{"formula": "ThBiSb", "sg": "No. 129", "xc": "linear response in PBEsol", "EPC constant λ": 0.27}
{"formula": "CaGa2I4", "sg": "No. 65", "xc": "DD-RSH-CAM with spin-orbit coupling", "calculated bandgap [eV]": 2.12}
{"formula": "Co3Te4", "sg": "No. 12", "xc": "r2SCAN+rVV10", "magnetization M [μB per atom]": 0.00}
{"formula": "Na3Sm2(BO3)3", "sg": "Ima2", "xc": "DFT-PBEsol", "remark": "4f levels left out", "calculated smallest direct gap [eV]": 3.97}
{"formula": "WO3 (tungsten trioxide)", "sg": "No. 176", "xc": "DFT-r2SCAN", "total (electronic + ionic) dielectric constant": 8.9, "lab value": "WO3 (P21/c): static permittivity = 300"}
{"formula": "WReRuAl", "sg": "No. 216", "xc": "DFT-r2SCAN", "magnetization M [μB per atom]": 0.00}
{"formula": "antiperovskite Mg3BiN", "xc": "r2SCAN, of the electrons alone, at long wavelengths", "double refraction": 0.000, "index of refraction": 3.441}
{"formula": "TlIn3I4", "sg": "No. 6", "xc": "DFT-r2SCAN", "formation enthalpy [eV per atom]": -0.59}
{"formula": "LiAcMo3O8", "sg": "No. 156", "xc": "r2SCAN+U", "calculated smallest direct gap [eV]": 2.07}
{"formula": "Al3AsSeS2", "sg": "No. 6", "case": "gap: HSE06, wavelength: 589, thickness: 500", "xc": "r2SCAN with independent particles and HSE06's gap", "difference in optical absorption threshold between polarizations [eV]": 0.23, "optical absorption coefficient α at 589 nm [per μm]": 0.08, "photovoltaic efficiency limit for an absorber thickness of 500 nm [%]": 3.1, "electronic contribution to the relative permittivity at the independent-particle level": 5.65}
{"formula": "ordered Sc0.5Al0.5N", "sg": "No. 160", "xc": "r2SCAN+rVV10", "V/N [Å3/atom]": 12.4}
{"formula": "Mg2Ru2Ge", "sg": "P4/mbm", "xc": "DFT-r2SCAN", "remark": "the magnetic order is undecided", "magnetization M [μB per atom]": 0.12}
{"formula": "ScCo3B2", "sg": "No. 191", "xc": "DFT-r2SCAN", "max. atomic moment [μ_B]": 0.55, "net magnetization [T]": 0.00, "modulus of the electron spin polarization P(E_F) [%]": 0.0, "energy gain of the FM state over the most stable alternative spin configuration [meV per magnetic atom]": -12}
{"formula": "GaNH2", "sg": "No. 156", "xc": "HSE06+D3", "calculated smallest direct gap [eV]": 4.97, "density [g/cm^3]": 3.57, "E_compound − E_competing phases [meV/atom]": 33}
{"formula": "YRuSi", "sg": "No. 62", "xc": "DFT-r2SCAN", "v_F [10⁵ m/s]": 2.77}
{"formula": "InSb2S4Cl", "sg": "No. 12", "xc": "r2SCAN+rVV10", "m_h* along the heaviest direction [mₑ]": 4.57, "energy separation between the highest and second-highest valence bands at the VBM k-point [eV]": 0.28, "smallest splitting between the lowest and next conduction bands near the conduction band minimum [eV]": 0.03, "minimum splitting between the top two valence bands near the VBM [eV]": 0.07, "avg. intralayer electron eff. mass [mₑ]": 0.34}
{"formula": "Li2HgSCl2", "sg": "No. 36", "xc": "r2SCAN+rVV10", "hydrostatic piezoelectric coefficient d_h [pC/N]": 8.8, "lowest principal piezoelectric d coefficient (E ∥ polar axis) [pC/N]": -4.2, "maximum shear-mode piezoelectric charge coefficient [pC/N]": 21.3, "max. thickness-shear k² [%]": 4.6}
{"formula": "Cs2AgPdI5", "sg": "No. 123", "xc": "r2SCAN+rVV10", "formation enthalpy [eV per atom]": -0.93}
{"formula": "CaMg2Pt", "sg": "No. 62", "case": "wavelength: 350, thickness: 10", "xc": "DFT-PBEsol", "smallest principal value of ħω_p [eV]": 3.42, "ω_p,mid/ω_p,max (principal values)": 0.99, "reflectance at 350 nm [%]": 45, "−ε_1/ε_2 at 350 nm": 0.48, "color coordinate L*": 84, "red–green coordinate a*": -1}
{"formula": "LaNiGa2", "sg": "No. 63", "xc": "DFT-r2SCAN", "formation enthalpy [eV per atom]": -0.66}
{"formula": "LuSe3", "sg": "No. 63", "xc": "r2SCAN+rVV10", "formation enthalpy [eV per atom]": -1.28}
{"formula": "HgBr2 (mercuric bromide)", "sg": "No. 137", "xc": "HSE06+D3", "formation enthalpy [eV per atom]": -0.52, "lab value": "HgBr2 (Cmc21): formation enthalpy = -170.7 kJ/mol, or -0.5897 eV/atom (298 K)"}
{"formula": "Zn(NO3)2 (zinc nitrate)", "sg": "No. 205", "xc": "r2SCAN+rVV10", "calculated smallest direct gap [eV]": 4.00}
{"formula": "LuSCl", "sg": "No. 60", "case": "temperature: 300", "xc": "r2SCAN+D4", "maximum directional lattice thermal conductivity at room temperature from the Boltzmann transport equation with r2SCAN [W m⁻¹ K⁻¹]": 8.01, "isotropic average of the lattice thermal conductivity tensor at room temperature without isotopic disorder (phonon Boltzmann equation, r2SCAN meta-GGA) [W m⁻¹ K⁻¹]": 5.32, "four-phonon contribution to the total scattering rate of heat-carrying phonons at room temperature (BTE, r2SCAN) [%]": 14, "r2SCAN BTE mean free path Λ_50 at 50% thermal conductivity accumulation at room temperature [nm]": 64.6}